Computed values

crystal & system & method & remark & result \\
\hline
clean W(110) & reaction LaCp3 → C15H14La* + H* (by C-H scission; LaCp3 = tris(cyclopentadienyl)lanthanum) at a full inhibitor layer of butanethiol (bound by BuSH → C4H9S* + ½ H2; 6.1 per nm²), 1.48 nm² periodic slab model & r²SCAN+rVV10 & not checked against measurements; from a constrained structure, not a true saddle; the inhibitors move aside, over an unknown barrier & transition-state level, with the zero of energy at the separated reactants 6.75 eV; surface reaction barrier starting from the adsorbed state 7.37 eV; transition-state destabilization by the inhibitor (positive if raised), inhibited minus uninhibited surface at their respective best sites 10.24 eV \\
bare Ru(0001) & reaction Hf(NMe2)4 → C8H23HfN4* + H* (by C-H scission; Hf(NMe2)4 = tetrakis(dimethylamido)hafnium) at a full inhibitor layer of butylsilane (bound by SiH3(nBu) → SiC4H10* + H2; 6.3 per nm²), 1.57 nm² cell & rev-vdW-DF2//r²SCAN+rVV10 & not checked against measurements; a surface atom is drawn up, over an unknown barrier; from a constrained structure, not a true saddle; the inhibitors move aside, over an unknown barrier; the reference layer relaxed to a lower form & transition-state level, with the zero of energy at the separated reactants 6.91 eV; surface reaction barrier starting from the adsorbed state 7.49 eV; transition-state destabilization by the inhibitor (positive if raised), inhibited minus uninhibited surface at their respective best sites 9.75 eV \\
hydroxylated monoclinic HfO$_{2}$($\bar{1}$11) surface with 2.3 terminal and 2.3 bridging OH groups per nm² & reaction [C6H6N]* + Hf(NMe2)4 → NMe2* + [C6H6N]Hf(NMe2)3 (Hf(NMe2)4 = tetrakis(dimethylamido)hafnium) at a full inhibitor layer of aniline (bound by aniline + OH* → C6H6N* + H2O; 4.6 per nm²), 1.31 nm² periodic slab model & HSE06-D3(BJ)//r²SCAN+rVV10 & not checked against measurements; from a constrained structure, not a true saddle & transition-state level, with the zero of energy at the separated reactants 7.08 eV; surface reaction barrier starting from the adsorbed state 7.78 eV \\
clean Cu(111) & reaction HfCl4 → HfCl4* (between the inhibitors) at a full inhibitor layer of p-toluidine (bound by toluidine → C7H8N* + ½ H2; 4.0 per nm²), less one molecule per cell,, 1.48 nm² periodic slab model & optB88-vdW//r²SCAN+rVV10 & not checked against measurements; the inhibitors move aside, over an unknown barrier; the top may be a constrained point on the way into the layer & transition-state level, with the zero of energy at the separated reactants 0.06 eV; surface reaction barrier starting from the adsorbed state 0.70 eV \\